Crystal & System & Functional & Remark & Result \\
\hline
the reaction SiH3N(CH3)2* → N(CH3)2* + SiH3* on Si-terminated TaSi2(10-12) & - & harmonic transition-state theory on RPBE//rev-vdW-DF2 & the saddle has no imaginary mode on a rigid slab & log10 of the forward rate coefficient in s⁻¹ at 200 °C 10.1; log10 of the forward rate coefficient in s⁻¹ at 300 °C 10.6; log10 of the forward rate coefficient in s⁻¹ at 400 °C 11.0; 300 °C reverse rate constant per site at unit coverages, log10(k/s⁻¹) 8.9; log10 of the reactive sticking probability at 300 °C -4.4 \\
Ta(NH2)F2(ads) → TaF2(ads) + NH2(ads) on ε-TaN(10-11) (N termination) & - & harmonic transition-state theory on r²SCAN+rVV10//rev-vdW-DF2 & the same calculation in rev-vdW-DF2 missed its lab check on barriers & log10 of the forward rate coefficient in s⁻¹ at 200 °C 6.6; log10 of the forward rate coefficient in s⁻¹ at 300 °C 7.7; log10 of the forward rate coefficient in s⁻¹ at 400 °C 8.5; 300 °C reverse rate constant per site at unit coverages, log10(k/s⁻¹) 5.6 \\
reaction Ru(PhEt)(chd)* → Ru(chd)* + PhEt* on Ru(10-11) & PhEt: ethylbenzene, chd: 1,3-cyclohexadiene & harmonic transition-state theory on rev-vdW-DF2 & this method missed its lab check on barriers; the path may rise further; only an estimate, as no saddle converged & log10 of the forward rate coefficient in s⁻¹ at 200 °C 5.0; log10 of the forward rate coefficient in s⁻¹ at 300 °C 6.4; log10 of the forward rate coefficient in s⁻¹ at 400 °C 7.4; 300 °C reverse rate constant per site at unit coverages, log10(k/s⁻¹) -21.8; log10 of the reactive sticking probability at 300 °C 0.0 \\
Al(CH3)Br2* → AlBr2* + CH3* on Al-terminated Al3Ta(110) & - & harmonic transition-state theory on rev-vdW-DF2 & this method missed its lab check on barriers; no saddle, and the path may rise further & log10 of the forward rate coefficient in s⁻¹ at 200 °C 7.7; log10 of the forward rate coefficient in s⁻¹ at 300 °C 8.5; log10 of the forward rate coefficient in s⁻¹ at 400 °C 9.0; 300 °C reverse rate constant per site at unit coverages, log10(k/s⁻¹) 12.8; log10 of the reactive sticking probability at 300 °C 0.0 \\
reaction ScCp2* → Sc(cyclo[CCHCHCHCH])(Cp)* + H* on Al/Sc-terminated Al3Sc(111) & - & harmonic transition-state theory on optB88-vdW//rev-vdW-DF2 & the same calculation in rev-vdW-DF2 missed its lab check on barriers & log10 of the forward rate coefficient in s⁻¹ at 200 °C 5.3; log10 of the forward rate coefficient in s⁻¹ at 300 °C 6.6; log10 of the forward rate coefficient in s⁻¹ at 400 °C 7.6; 300 °C reverse rate constant per site at unit coverages, log10(k/s⁻¹) 2.1 \\
SiH* dissociation to H* and Si* on the Co(0001) surface & - & harmonic transition-state theory on r²SCAN+rVV10//rev-vdW-DF2 & the same calculation in rev-vdW-DF2 missed its lab check on barriers; the saddle is mainly another motion than the bond's breaking & log10 of the forward rate coefficient in s⁻¹ at 200 °C 8.0; log10 of the forward rate coefficient in s⁻¹ at 300 °C 8.9; log10 of the forward rate coefficient in s⁻¹ at 400 °C 9.6; 300 °C reverse rate constant per site at unit coverages, log10(k/s⁻¹) 8.1 \\
the reaction SiBr2CH3* → SiBrCH3* + Br* on Si-terminated HfSi(210) (axes b < c < a) & - & harmonic transition-state theory on RPBE//rev-vdW-DF2 & - & log10 of the forward rate coefficient in s⁻¹ at 200 °C 12.2; log10 of the forward rate coefficient in s⁻¹ at 300 °C 12.3; log10 of the forward rate coefficient in s⁻¹ at 400 °C 12.4; 300 °C reverse rate constant per site at unit coverages, log10(k/s⁻¹) 9.3 \\
surface dissociation step AlFI2* + * → AlFI* + I* on Al/Rh-terminated RhAl(110) & - & harmonic transition-state theory on optB88-vdW//rev-vdW-DF2 & the same calculation in rev-vdW-DF2 missed its lab check on barriers; a bond is so stretched that an adsorbate may be little more than its pieces & log10 of the forward rate coefficient in s⁻¹ at 200 °C 11.0; log10 of the forward rate coefficient in s⁻¹ at 300 °C 11.3; log10 of the forward rate coefficient in s⁻¹ at 400 °C 11.5 \\